a collision-limit estimate on ωB97M-V//PBE0-D3(BJ) gives the gas-phase reaction TaCpCl4 → TaCpCl3 + Cl (remark: not checked against measurements) a common logarithm of an upper bound on the high-pressure-limit rate constant in s⁻¹ at 200 °C of -18.0, a common logarithm of an upper bound on the high-pressure-limit rate constant in s⁻¹ at 300 °C of -11.9 and a common logarithm of an upper bound on the high-pressure-limit rate constant in s⁻¹ at 400 °C of -7.6.

a collision-limit estimate on CCSD(T)//PBE0-D3(BJ) gives the gas-phase reaction Sc(SiH3)3 → Sc(SiH3)2 + SiH3 (remark: not checked against measurements; the program warned about an electronic state) a common logarithm of an upper bound on the high-pressure-limit rate constant in s⁻¹ at 200 °C of -7.8, a common logarithm of an upper bound on the high-pressure-limit rate constant in s⁻¹ at 300 °C of -3.3 and a common logarithm of an upper bound on the high-pressure-limit rate constant in s⁻¹ at 400 °C of -0.1.

a collision-limit estimate on CCSD(T)//PBE0-D3(BJ) gives the gas-phase reaction Ca(allyl)2 → Ca(allyl) + allyl (remark: not checked against measurements; the program warned about an electronic state) a common logarithm of an upper bound on the high-pressure-limit rate constant in s⁻¹ at 400 °C of -0.2.

a collision-limit estimate on r²SCAN-D4//PBE0-D3(BJ) predicts that the gas-phase reaction Cu(acac)(PF3) → Cu(acac) + PF3 (acac: acetylacetonato) (remark: not checked against measurements) has a common logarithm of an upper bound on the high-pressure-limit rate constant in s⁻¹ at 200 °C of -1.1, a common logarithm of an upper bound on the high-pressure-limit rate constant in s⁻¹ at 300 °C of 2.3 and a common logarithm of an upper bound on the high-pressure-limit rate constant in s⁻¹ at 400 °C of 4.7.

a collision-limit estimate on CCSD(T)//PBE0-D3(BJ) gives the gas-phase reaction VCl3(OiPr) → VCl3 + OiPr (remark: not checked against measurements; the program warned about an electronic state) a common logarithm of an upper bound on the high-pressure-limit rate constant in s⁻¹ at 200 °C of -19.1, a common logarithm of an upper bound on the high-pressure-limit rate constant in s⁻¹ at 300 °C of -12.4 and a common logarithm of an upper bound on the high-pressure-limit rate constant in s⁻¹ at 400 °C of -7.6.

a collision-limit estimate on ωB97M(2)//PBE0-D3(BJ) gives the gas-phase reaction Cu(hfac)(CNMe) → Cu(hfac) + CNMe (CNMe: methyl isocyanide, hfac: hexafluoroacetylacetonato) (remark: not checked against measurements) a common logarithm of an upper bound on the high-pressure-limit rate constant in s⁻¹ at 200 °C of -5.6, a common logarithm of an upper bound on the high-pressure-limit rate constant in s⁻¹ at 300 °C of -1.5 and a common logarithm of an upper bound on the high-pressure-limit rate constant in s⁻¹ at 400 °C of 1.3.

a collision-limit estimate on r²SCAN-D4//PBE0-D3(BJ) predicts that the gas-phase reaction CuCp(NH3) → CuCp + NH3 (remark: not checked against measurements) has a common logarithm of an upper bound on the high-pressure-limit rate constant in s⁻¹ at 200 °C of -1.3, a common logarithm of an upper bound on the high-pressure-limit rate constant in s⁻¹ at 300 °C of 1.8 and a common logarithm of an upper bound on the high-pressure-limit rate constant in s⁻¹ at 400 °C of 4.1.

a collision-limit estimate on CCSD(T)//PBE0-D3(BJ) gives the gas-phase reaction In(allyl)3 → In(allyl)2 + allyl (remark: not checked against measurements; the program warned about an electronic state) a common logarithm of an upper bound on the high-pressure-limit rate constant in s⁻¹ at 200 °C of -1.2.